triclinic BiNiO(AsO4) (P-1, no. 2) by r2SCAN meta-GGA -> modulus of rigidity 41 GPa, elastic modulus 105 GPa
Ba2PbCeO6 (P21/c) by r2SCAN+rVV10 -> E_form -2.76 eV atom⁻¹
triclinic Cs2U3O8(TeO3)2 (P-1, no. 2) by r2SCAN meta-GGA -> calculated E_g 2.28 eV
tetragonal Ca3Rh2Bi3 (P4/mmm, no. 123) by r2SCAN+rVV10 (remark: the magnetic order is undecided) -> magnetic moment per atom 0.10 μB per atom